First-principles data

Crystal & Symmetry & Case & Theory & Result \\
\hline
AgCd2InS4 & I-42m & at 6 GPa & PBE0 & lowest optical phonon frequency at Γ (imaginary shown as negative) 30.98 cm⁻¹ \\
monoclinic In$_{3}$AlAs$_{3}$Sb & Pm, no. 6 & - & SOGGA & lowest optical phonon frequency at Γ (imaginary shown as negative) 29.01 cm⁻¹ \\
orthorhombic molybdenum phosphide (MoP$_{2}$) & Cmc2$_{1}$, no. 36 & -1% biaxial strain in the (100) plane & DFT-PBEsol & lowest optical phonon frequency at Γ (imaginary shown as negative) 220.5 cm⁻¹ \\
orthorhombic Hg$_{4}$SSe$_{3}$ & Pmmm, no. 47 & - & DFT-HSE06 & lowest optical phonon frequency at Γ (imaginary shown as negative) -156.6 cm⁻¹ \\
orthorhombic vanadium hydride (V$_{2}$H) & C222, no. 21 & - & DFT-PBEsol & lowest optical phonon frequency at Γ (imaginary shown as negative) 207.8 cm⁻¹; λ$_{ep}$ 0.444; mean free path l$_{e}$ of conduction electrons at 300 K 5.611 nm \\
Ti3ZnN & P63/mmc & - & DFT-HSE06 & lowest optical phonon frequency at Γ (imaginary shown as negative) 144.2 cm⁻¹ \\
monoclinic scandium aluminum nitride (ScAlN$_{2}$) & Cm, no. 8 & on the lattice of ScGaN2 & HISS & lowest optical phonon frequency at Γ (imaginary shown as negative) 166.0 cm⁻¹ \\
cubic zinc yttrium nitride (ZnY$_{3}$N) & Pm$\bar{3}$m, no. 221 & - & DFT-r2SCAN & lowest optical phonon frequency at Γ (imaginary shown as negative) 96.11 cm⁻¹ \\